Within PBEsol, trigonal Co₂In₃ intermetallic [P-3m1] is found to have a formation energy of 0.03 eV per atom.
monoclinic MgWSe₄ (magnesium tungsten selenide) [P2/c] was studied in HSE06 (remark: doubtful: it includes the strain energy of another functional's geometry), where its formation energy equals -0.45 eV per atom.